Computed values

Q: What does DFT (LDA) give for AlInN2 (R-3m) (+2.25% uniaxial deformation along [0001])?
A: The lattice constant a is 3.042 Å, the lattice constant c is 15.51 Å, the density is 6.806 g/cm³, the mean distance to the nearest neighbour is 2.134 Å, the shortest distance from Al to its first shell of neighbours is 2.082 Å and the longest distance from Al to its first shell of neighbours is 2.082 Å.